Simulation summary

PBEsol on HSE06 geometries run on monoclinic HfO₂ in P2₁/c, manganese-for-hafnium substitution, charge +2, spin 5/2, about C1 symmetry, nucleus: O with 1 Mn at 2.01 Å and 3 Hf at 2.21 to 2.58 Å, 2.01 Å from the atom with the most spin finished: isotropic ¹⁷O hyperfine constant A_iso = -1.65 MHz, electron–nuclear dipolar coupling constant T for ¹⁷O (A∥ = A_iso + 2T) = -3.24 MHz, oxygen-17 quadrupole coupling constant (QCC) = -2.49 MHz, Voronoi spin population of the atom = 0.118 electrons